DFT results

| formula | symmetry | theory | average volume per atom [Å3/atom] |
|---|---|---|---|
| monoclinic Cs2SnTe4 | C2/c, monoclinic | r²SCAN+rVV10 | 46 |
| orthorhombic ordered In0.75Ga0.25N | Pmn2_1, orthorhombic | HSE06+D3 | 14 |
| hexagonal Cu3Nb7O19 | P6_3/m, hexagonal | r²SCAN+U | 12 |
| monoclinic O5TiW | Cc, monoclinic | DFT (r2SCAN) | 15 |
| monoclinic BaO4Zn3 | P2_1/m, monoclinic | HSEsol | 15 |
| rhombohedral La6O12Xe | R-3, rhombohedral | r²SCAN+rVV10 | 16 |
| hexagonal C18CsGa9O6Ta6Ti24 | P-62m, hexagonal | DFT (r2SCAN) | 13 |
| monoclinic NO27STa7Zn8 | Pm, monoclinic | DFT (PBEsol) | 13 |